First-principles data

According to r2SCAN, Si3GeC4 in P-43m has a bulk modulus of 220 GPa.
At the PBEsol level, cubic CaSn3Se3S in #221 shows a bulk modulus of 56 GPa.
At the EAM (force field) level, cubic AgPd3 in #221 shows a bulk modulus of 172 GPa.
According to r2SCAN, CsCl-type CsBr in Pm-3m has a bulk modulus of 16 GPa. When it is measured, the bulk modulus is 15.8 GPa (single crystal, 286 K, from single-crystal elastic constants).
At the PET-MAD-S 1.6 (machine-learned potential) level, zinc-blende GaSb shows a bulk modulus of 49 GPa. In the lab, it shows a bulk modulus of 57.4 GPa (single crystal, 302 K, from single-crystal elastic constants).
According to PBEsol, orthorhombic Si3GeSn2 in #44 has a bulk modulus of 68 GPa.
According to r2SCAN, Y3ScCu4 in Im-3m has a bulk modulus of 79 GPa.
According to PET-OMAD-S (machine-learned potential), orthorhombic WMoGe2Si2 in #38 has a bulk modulus of 194 GPa.